Computed values

formula & case & theory & result \\
\hline
OH-terminated α-cristobalite SiO$_2$(101), 4.9 single SiOH/nm² & reaction O-VO(OiPr)2* + H → O-VO(OiPr)* + iPrOH (ligand's removal by a hydrogen atom; following O-H* + VO(OiPr)3 → O-VO(OiPr)2* + iPrOH; the grafted V is bonded to one O of the surface), 1.63 nm² simulation cell & r²SCAN+rVV10 & TS distance between the H and O atoms that become bonded 1.61 Å; TS bond length of the V–O bond that is cleaved 1.78 Å; lower limit of the transition-state imaginary frequency 918 cm^-1 \\
hydroxylated anatase TiO$_2$(001) with 4.7 terminal OH/nm² & reaction O-H* + TiCp(OMe)3 → O-Ti(C5H5)(OMe)2* + MeOH (first ligand exchange), 1.28 nm² simulation cell & r²SCAN+rVV10 & TS distance between the H and O atoms that become bonded 1.22 Å; TS distance between the Ti and O atoms that become bonded 2.84 Å; TS bond length of the O–H bond that is cleaved 1.19 Å; TS bond length of the Ti–O bond that is cleaved 1.98 Å; lower limit of the transition-state imaginary frequency 286 cm^-1 \\